Simulation summary

| Formula | Space group | System | Method | Remark | Mean electron mass [electron masses] |
|---|---|---|---|---|---|
| AgAs<sub>4</sub>CuNa<sub>10</sub> | P2/m | - | r²SCAN | doubtful | 0.17 |
| Hf<sub>4</sub>S<sub>10</sub>Sn | C2/m | free-standing 2D crystal, 2 layers | r2SCAN+D3(BJ) | - | 0.44 |